First-principles data

BEEF-vdW predicts that lanthanum zinc nitride (LaZnN) [P4_2/mmc, no. 131] has a density of electronic states g(E) within roughly 0.2 eV on either side of the Fermi level of 0.569 states/eV per atom.
GGA-PBEsol gives the V-Mn compound V3Mn [P4/mmm, no. 123] a density of electronic states g(E) within roughly 0.2 eV on either side of the Fermi level of 0.775 states/eV per atom, a Fermi-surface average of vF of 4.704 10⁵ m/s, a VRH shear modulus G of 90.63 GPa, a Young's modulus (Voigt–Reuss–Hill average) of 240.1 GPa, a c11 of 402.9 GPa and a c12 of 151.2 GPa.
GAM gives SnPb2CGe2 [I-4m2, no. 119] a density of electronic states g(E) within roughly 0.2 eV on either side of the Fermi level of 0.366 states/eV per atom.
GGA-PBEsol predicts that the Y-Ru-Zn compound Y2Ru2Zn [Immm, no. 71] has a density of electronic states g(E) within roughly 0.2 eV on either side of the Fermi level of 0.848 states/eV per atom, a VRH shear modulus G of 36.00 GPa, a Young's modulus (Voigt–Reuss–Hill average) of 97.77 GPa, a νH of 0.358, a polycrystalline longitudinal sound velocity of 4.607 km s⁻¹ and a transverse acoustic velocity vT in polycrystalline form of 2.168 km s⁻¹.
LDA gives the Au-Al compound Au3Al2 [I4/mmm, no. 139] a density of electronic states g(E) within roughly 0.2 eV on either side of the Fermi level of 0.261 states/eV per atom.
LDA predicts that Au2Al [Fm-3m] has a density of electronic states g(E) within roughly 0.2 eV on either side of the Fermi level of 0.325 states/eV per atom and a Fermi-surface average of vF of 13.26 10⁵ m/s.
GGA-PBEsol gives nickel aluminum germanide (NiAlGe) [F-43m, no. 216] (under 12 GPa) a density of electronic states g(E) within roughly 0.2 eV on either side of the Fermi level of 0.317 states/eV per atom and a Fermi-surface average of vF of 9.364 10⁵ m/s.
r²SCAN predicts that the Rh-Cu-Zn compound Rh2CuZn3 [Cmmm, no. 65] has a density of electronic states g(E) within roughly 0.2 eV on either side of the Fermi level of 0.171 states/eV per atom.